Simulation summary

- F adsorbed on clean diamond C(100)-2×1 with unbuckled dimers, 19.8 atoms/nm², removal of one surface atom as CF3(g), 1.01 nm² surface cell: RPBE//r2SCAN+rVV10 (remark: not checked against measurements; a rebuilt layer, which a real surface needn't reach; an upper bound; r2SCAN+rVV10's magnetism here may be an artefact; this coverage is unstable against its neighbours, or a lower structure was missed) energy of removal at the most favourable site found, using surface ligands where any are needed -0.32 eV
- Al [Fm-3m], H-S pair (interstitial H and S off-centre on a vacant Al site), 108-site supercell, 2.65 Å apart, sharing 2 host neighbours, H beside 4 Al, S beside 3 Al: r²SCAN relaxation volume change ΔV_rel on pairing 0.2 Å³, maximum displacement d_max of the host atoms 0.19 Å, Bader charge on H -1.12 e, minimum H-Al distance 1.83 Å, Bader charge on S -1.74 e, minimum S-Al distance 2.39 Å
- Ru [P63/mmc], random distribution of interstitial nitrogen, concentration of 3.1 per 100 host sites, no thermal vibrations, isotropic average: r2SCAN + Kubo-Greenwood on PBEsol geometries (remark: not checked against measurements) residual electrical resistivity 14.1 micro-ohm cm, specific residual resistivity of the defects ρ0/c 4.5 μΩ cm per % of sites
- wurtzite AlN with Sc on 16.7% of the cation sites, (0001) film at -3% biaxial strain, one quasi-random Al40Sc8N48 cell, single domain: r²SCAN (remark: not checked against measurements) d33,f along the film normal 3.14 pm/V
- hydroxylated bixbyite Y2O3(111), with 3.1 bridging OH per nm², Cl atom (in Cl3Hf; bonded to Hf, and to Y of the surface; accepting an H bond from O) of the adsorbed product of the step O-H* + HfCl4 → O-HfCl3* + HCl, coverage 0.52 per nm²: HSE06 ΔSCF on r2SCAN+rVV10 geometries (remark: its lab check passed, but had no case like this; the product may have lower forms) Cl 2p3/2 BE (vs. E_vac of the adsorbate-free surface, one-point calibration to experiment) 202.15 eV
- B2 MgAg [Pm-3m], r2SCAN structure: r²SCAN vF (Fermi-surface average) 14.0 ×10⁵ m/s
- the reaction CF3CHO* → CF3CO* + H* on Rh(111): rev-vdW-DF2 length of the breaking C-H bond in the transition state 1.38 Å, ν‡ (magnitude of the imaginary frequency, fixed slab) 125 1/cm, net QTAIM charge on the adsorbate in the transition state -0.53 e, zero-point energy correction to the forward activation energy -0.13 eV
- the reactant complex of the gas-phase reaction HfCl4 + Si(OH)(CH3)(OSiH3)2 → Hf(OSi(CH3)(OSiH3)2)Cl3 + HCl, singlet; second reactant: a molecular model of a silanol beside a methyl; surface modeled: a low-k organosilicate: PW6B95-D3(BJ)//ωB97X-D3(BJ) (remark: not checked against measurements) H − H(separated reactants) at 298 K -94.7 kJ/mol
- reaction FeH2(CO)(g) + e⁻ → FeH(CO)⁺(g) + H⁻(g) + e⁻: ωB97M-V//ωB97X-D3(BJ) (remark: not checked against measurements; a ground state's spin is unsure) 0 K thermochemical limit for the reaction 8.85 eV
- clean W(110), reaction Hf(OtBu)4 → C16H35HfO4* + H* (by C-H scission; Hf(OtBu)4 = tetrakis(tert-butoxo)hafnium) at a full inhibitor layer of ethanol (bound by EtOH → C2H5O* + ½ H2; 6.7 per nm²), less one molecule per cell,, surface cell area 1.48 nm², p = 10 Pa: transition-state theory on optB88-vdW//r2SCAN+rVV10 (remark: not checked against measurements; an unconfirmed saddle; assumes that the H is carried off; the inhibitors move aside, over an unknown barrier; the reference layer relaxed to a lower form; with estimated vibrations) common logarithm of the net per-site reaction rate in s⁻¹ at 150 °C, competition from other reactions ignored -18.5, common logarithm of the net per-site reaction rate in s⁻¹ at 250 °C, competition from other reactions ignored -16.4, common logarithm of the net per-site reaction rate in s⁻¹ at 350 °C, competition from other reactions ignored -14.9
- amorphous HfO2 with 6.7 OH per nm², HfI4 adsorbed, 1.19 nm² cell: rev-vdW-DF2//r2SCAN+rVV10 (remark: not checked against measurements; one patch of a glass that a learned potential made) non-dissociative adsorption energy (negative if bound) -2.40 eV
- gas-phase dissociation LuMe2 → LuMe + CH3: B2GP-PLYP-D3(BJ)//ωB97X-D3(BJ) (remark: not checked against measurements) BDE(0 K) 2.00 eV
- bare (0001) β-Si3N4, surface Si atom (bonded to 3 N, and to N of the adsorbate; 0.1 Å below the adsorbate-free surface's top heavy atom) beside the adsorbed product of the step Hf(NEtMe)4 → Hf(NEtMe)3* + NEtMe*, at a coverage of 0.67/nm²: PBEsol ΔSCF on r2SCAN+rVV10 geometries (remark: its lab check passed, but had no case like this; the surface is metastable, as it has a lower form; the product may have lower forms) Si 2p3/2 BE (vs. E_vac of the adsorbate-free surface, one-point calibration to experiment) 106.14 eV, XPS chemical shift of Si 2p3/2 from the substrate component -0.59 eV
- nickel silicide NiSi2 [Fm-3m], freestanding 0.61-nm-diameter nanowire oriented along the [100] direction, 12 atoms per unit cell, composition Ni4Si8, T = 300 K, transport along the wire axis: RPBE on rescaled r2SCAN geometries (remark: not checked against measurements; partly reconstructed from the ideal cut; run without spin, though it may be magnetic) ballistic Landauer conductance 2.55 G₀, Sharvin conductance per unit area 0.659 ×10¹⁵ S/m², conductance per unit cross section relative to bulk in the ballistic limit 1.16, relative conductivity σ/σ_bulk (constant-τ approximation, same τ for both) 0.469
- zinc indium gallium oxide ZnInGaO4 [R3m], Ga-site Nb (Nb_{Ga}), ordered host, 1×10²⁰ defects per cm³ in charge state +2, excluding free-carrier scattering: PBEsol (partly with r2SCAN force constants) + T-matrix and Boltzmann transport (remark: the same calculation in r2SCAN missed its lab check on dopants that give free carriers; the defect's scattering is probably a little low; the real, disordered material conducts heat much less well) avg. phonon-defect relaxation rate 1/τ_def (f = 0.5 THz) 0.014 ns⁻¹, avg. phonon-defect relaxation rate 1/τ_def (f = 1 THz) 0.21 ns⁻¹, avg. phonon-defect relaxation rate 1/τ_def (f = 1.5 THz) 1.1 ns⁻¹, avg. phonon-defect relaxation rate 1/τ_def (f = 2 THz) 4.6 ns⁻¹, avg. phonon-defect relaxation rate 1/τ_def (f = 3 THz) 38 ns⁻¹, avg. phonon-defect relaxation rate 1/τ_def (f = 4 THz) 64 ns⁻¹
- α-cristobalite SiO2(101) (4.9 single silanols per nm²) with adsorbed SH, undissociated, 0.61 molecules/nm²: r2SCAN+rVV10 (remark: this method missed its lab check) adsorption energy, defined as E(adsorbate/surface) − E(surface) − E(free adsorbate) -0.41 eV
- gas-phase reaction e + Ru(CO)2(PF3) → PF3⁺ + Ru(CO)2 + 2e: PBE0-D3(BJ)//ωB97X-D3(BJ) (remark: not checked against measurements) 0 K thermochemical limit for the reaction 12.82 eV
- Si0.5Ge0.5(100)-(2×1), with one H on each dimer atom, reaction PH3 → PH2* + H* (opening one of the surface's Si-Ge bonds), 1.22 nm² cell, gas at 10 Pa: transition-state theory on r2SCAN+rVV10 (remark: this method missed its lab check on sticking probabilities; one random arrangement of the alloy) Arrhenius activation energy for reaction from the adsorbed state (250 °C) 1.58 eV, log10 of the frequency factor for reaction of the adsorbed molecule in s⁻¹ at 250 °C 11.0, common logarithm of the forward reaction rate coefficient (per second, from the adsorbed state) at 250 °C -4.2, lg(k_rev/s⁻¹), T = 250 °C -3.4, log10 of forward reaction events per site per second at 250 °C, disregarding the reverse reaction -12.7
- monoclinic ZrO2 [P21/c], Zr-site La (La_{Zr}), charge +1, spin 1, about C1 symmetry, nucleus: O with 1 O at 2.11 Å and 4 Zr at 2.22 to 2.45 Å, 2.11 Å from the atom with the most spin: HSE06 (remark: a lower, rearranged state exists) Np↑ − Np↓ in the atom's PAW sphere 0.385 electrons
- rock-salt TiC(001) / bcc W(110) junction, stack given from the bottom upwards, 5:7 matched surface cells, coherency strain up to 1.8%, azimuthal misorientation 9° between successive crystals' close-packed rows: PBEsol + spin-orbit coupling + Landauer transport (remark: the same calculation in r2SCAN missed its lab check on sharp joins of pure metals; an idealized interface) areal resistance 7.41 fΩ m², average electron reflection probability R from the lower TiC side 64.8 %, R̄ (incident from top W) 86.9 %, Landauer conductance per unit area 0.1024 ×10¹⁵ S/m²
- gas-phase dissociative electron attachment e⁻ + HfCp(NH2)2 → HfCp(NH2)⁻ + NH2: PBE0-D3(BJ)//ωB97X-D3(BJ) (remark: not checked against measurements) 0 K thermochemical limit for the reaction 4.09 eV
- surface step CH3C(CH2)OH(ads) → CH3C(CH)OH(ads) + H(ads) on CsCl-structured RuSi(110) with mixed Ru/Si termination: r2SCAN+rVV10//rev-vdW-DF2 (remark: the same calculation in rev-vdW-DF2 missed its lab check) transition-state energy relative to the adsorbed reactant 1.07 eV, ETS relative to the gas-phase reactant 0.03 eV
- iridium oxide IrO2 [P42/mnm], V_O–H complex, H with 3 Ir and 1 O neighbors: r²SCAN minimum H-Ir distance 1.91 Å, minimum H-O distance 2.46 Å, off-center displacement of H from the vacancy at the nearest ideal O site 0.00 Å
- tetragonal SnO2 (P42/mnm) with 2.08% of the O atoms replaced by H (1.1×10²¹ cm⁻³), neutral dopants in a periodic supercell, undoped r2SCAN lattice parameters, without SOC: LAK on r2SCAN geometries (remark: not checked against measurements) Fermi level position above the CBM (pristine host, same electron density, compensating jellium) 1.253 eV